Computed values

Formula & Space group & Theory & Result \\
\hline
orthorhombic In3 Ir5 & Cmmm & DFT (r2SCAN) & occupation n_5d per Ir atom 8.0; mean energy of the filled iridium 5d states measured from the Fermi level -2.52 eV; occupation n_5s per In atom 1.0; mean energy of the filled indium 5s states measured from the Fermi level -6.98 eV; occupation n_5p per In atom 2.1; mean energy of the filled indium 5p states measured from the Fermi level -4.43 eV \\
Sc5MnCo6 & Immm & DFT (r2SCAN) & occupation n_3d per Sc atom 2.0; mean energy of the filled scandium 3d states measured from the Fermi level -1.68 eV; occupation n_3d per Mn atom 5.7; mean energy of the filled manganese 3d states measured from the Fermi level -2.15 eV; occupation n_3d per Co atom 7.9; mean energy of the filled cobalt 3d states measured from the Fermi level -1.48 eV \\
cubic Ba4 P4 Ti1 & P$\bar{4}$3n & r2SCAN+rVV10 & occupation n_5p per Ba atom 6.0; barycentre of the filled part of the Ba 5p band referenced to the valence band edge E$_{v}$ -12.94 eV; occupation n_3d per Ti atom 2.8; barycentre of the filled part of the Ti 3d band referenced to the valence band edge E$_{v}$ -1.46 eV; occupation n_3p per P atom 4.6; barycentre of the filled part of the P 3p band referenced to the valence band edge E$_{v}$ -1.20 eV \\
monoclinic Cs2 O4 Os1 Rb1 & C2 & DFT (r2SCAN) & occupation n_5p per Cs atom 5.9; barycentre of the filled part of the Cs 5p band referenced to the valence band edge E$_{v}$ -9.17 eV; occupation n_4p per Rb atom 6.0; barycentre of the filled part of the Rb 4p band referenced to the valence band edge E$_{v}$ -11.69 eV; occupation n_5d per Os atom 5.4; barycentre of the filled part of the Os 5d band referenced to the valence band edge E$_{v}$ -4.82 eV \\